First-principles data

Formula	Functional	ΔE_v (ThS2 relative to BaSnO3) [eV]	ΔE_c (ThS2 relative to BaSnO3) [eV]
ThS2(100)/BaSnO3(100) heterojunction	r2SCAN+rVV10 with HSE06 band edges	-0.190	-1.13